compound; system; method; remark; VBM relative to wurtzite, aligned at the anions [eV]; CBM offset from the wurtzite phase with alignment at the anions [eV]
B3 (zinc blende) Ga0.75Sc0.25N with compensating vacancy fractions of 2.08% on the cation site and 2.08% on the N site; zero stress, one Ga35Sc12N47 special quasirandom structure (SQS); HSE06 on r²SCAN+rVV10 geometries; not checked against measurements; 0.27; -0.09
(Na, Sc)-codoped ZnO in the rocksalt structure (4.17% and 4.17% of cation sites, respectively); zero stress, one Zn44Na2Sc2O48 special quasirandom structure (SQS); HSE06 on r²SCAN+rVV10 geometries; not checked against measurements; 0.03; 0.29
layered hexagonal (held flat) Al0.67Sc0.33N with Ca on 2.08% of the cation sites and Hf on 2.08% of the cation sites; stress-free, one quasi-random Al30Sc16HfCaN48 cell; HSE06 on r²SCAN+rVV10 geometries; not checked against measurements; 1.23; -0.67
rock salt ZnO with Cd on 33.3% of the cation sites; stress-free, one quasi-random Zn32Cd16O48 cell; HSE06 on r²SCAN+rVV10 geometries; not checked against measurements; 0.18; 0.07